DFT results

crystal; symmetry; case; theory; result
Mn6ZnSnN2; P4/mmm; +3% uniaxial strain along [100]; mTASK; net spin moment 2.47 μ_B/atom
MgTiN2; R-3m; -; hybrid DFT (HSE06); formation energy per atom -1.46 eV/atom